RhPt2Zn in Cmmm, -3% biaxial strain in the (001) plane
functional: r²SCAN
longest center-to-vertex distance in the Zn coordination polyhedron: 2.831 Å
(001) out-of-plane strain: 3.257 %